Computed values

hydroxyl-covered α-Al2O3(0001) surface bearing 15.3 bridging OH groups nm⁻², reaction O-H* + O-WCl4* → (O)2WCl3* + HCl (later ligand exchange; following O-H* + WCl5 → O-WCl4* + HCl; the grafted W is bonded to one O of the surface), 1.37 nm² cell by transition-state theory on rev-vdW-DF2//r2SCAN+rVV10 (remark: r2SCAN+rVV10 missed its lab check on barriers) -> log10 of the rate constant in s⁻¹ at 100 °C 6.6, log10 of the rate constant in s⁻¹ at 200 °C 7.8, log10 of the rate constant in s⁻¹ at 300 °C 8.7, log10 of the rate constant in s⁻¹ at 400 °C 9.2
the second intermediate in the aqueous cleavage of the Ge-Ge bond of GeH2F-GeH3 (a cluster model of germanium) by HF2⁻, 3 further explicit waters, etchant at 1 mol/L, associative path; at this point: with the bond broken and a new group on the center by B3LYP-D4/C-PCM -> Ge–Ge_LG distance (LG: leaving group) 4.585 angstrom
adsorbed Mo(CO)5 on β-phase Mo2N(001) with a mixed Mo–N termination by r2SCAN+rVV10//rev-vdW-DF2 (remark: the same calculation in rev-vdW-DF2 missed its lab check) -> formation energy relative to Mo(s), CH4(g), H2O(g) and H2(g) 6.55 eV
Ru (P63/mmc), free-standing 0.62 nm diameter [2-1-10] nanowire, 6 atoms per repeat by r2SCAN (remark: not checked against measurements; magnetic here, unlike the bulk, perhaps spuriously) -> formation energy per atom relative to the parent bulk crystal at 0 K 1.795 eV per atom, excess energy per unit nominal surface area at 0 K 3.28 J m⁻²
gas-phase reaction SiH2Cl2 → SiCl2 + H2 by transition-state theory on ωB97M(2)//PBE0-D3(BJ) (remark: not checked against measurements) -> log10 of the first-order rate coefficient at the high-pressure limit, in s⁻¹, at 200 °C -21.7, log10 of the first-order rate coefficient at the high-pressure limit, in s⁻¹, at 300 °C -15.5, log10 of the first-order rate coefficient at the high-pressure limit, in s⁻¹, at 400 °C -11.2
TiN(100) clean surface, reaction SiMe3(NMe2) → SiMe3* + NMe2* (dissociative adsorption), 1.16 nm² cell by r2SCAN+rVV10 (remark: this method missed its lab check on barriers; a lower path may exist; its electronic state is in doubt) -> barrier height referenced to the adsorbed state 1.25 eV, overall activation energy, largest rise from any state to a later one 1.25 eV
cubic BN, hydrogen interstitial migration, path: the lowest for long-range travel, charge -1 by HSE06 (remark: not checked against measurements) -> minimum eigenvalue of ΔP_ij = P_ij(saddle) − ⟨P_ij(ground state)⟩, averaged over orientations, P being the elastic dipole tensor (positive for expansion) -13.0 eV, intermediate principal component of the activation elastic dipole, saddle point minus orientation-averaged ground state (positive if it expands the crystal) -2.2 eV, maximum eigenvalue of the elastic dipole difference P_saddle − ⟨P_gs⟩, with ⟨ ⟩ the average over orientations (positive = expansive) 30.2 eV
Ti(SiCl3)Cl2⁻ formation by electron attachment to gas-phase Ti(SiCl3)Cl3 with loss of a neutral chlorine atom by B2GP-PLYP-D3(BJ)//ωB97X-D3(BJ) (remark: not checked against measurements) -> E_th (thermochemical, 0 K) 1.69 eV
Si(111) with a monolayer of H (one on each outermost Si atom), etch step (*Si)GeH2Cl → *SiH + GeHCl(g) (GeHCl leaving), 1.15 nm² cell by RPBE//r2SCAN+rVV10 (remark: r2SCAN+rVV10 missed its lab check on desorption) -> ΔE_rxn (to separated products) 0.90 eV
4H-CSi, carbon vacancy defect adjacent to a chlorine substitutional on carbon, in its lowest form at each charge by HSE06 (remark: not checked against measurements) -> min eig(P_ij), elastic dipole tensor, q = +3, E_F − E_VBM = 0 (positive for expansion) 4.2 eV, intermediate principal value of the elastic dipole tensor (positive = expansive) for charge state +3, Fermi level at the VBM 11.5 eV, maximum principal elastic dipole, charge +3, E_F − E_VBM = 0 (positive for expansion) 22.7 eV
wurtzite GaN with 50% Gd on the cation sublattice, stress-free, one quasi-random Ga24Gd24N48 cell, uniform polarization reversal through the layered hexagonal structure by LDA (remark: the same calculation in r2SCAN+rVV10 missed its lab check; real films switch at far lower fields) -> ideal coercive field from the steepest point of the switching energy profile, forward 14.6 MV/cm, intrinsic coercive field from the maximum slope of the switching path, backward 17.4 MV/cm
aqueous cleavage of the Sn-O bond of Sn(CH3)(OH)2-OSn(OH)2CH3 (a cluster model of a tin-oxo resist) by HF2⁻, 3 further explicit waters, etchant at 1 mol/L, a path on which the metal first binds the new group by LC-ωPBE-D3(BJ)/SMD//B3LYP-D4 (remark: this method missed its lab check; the change with temperature is unreliable; the metal has fewer neighbors than in many solids, so may react far more easily than its film; the metal may hold too few waters; ωB97M-V's barriers on metals are below measured ones; forms with a further bridge, which can be much lower, were left out) -> log10 of the Eyring rate constant per bond (s⁻¹) at 80 °C and 1 M etchant 8.7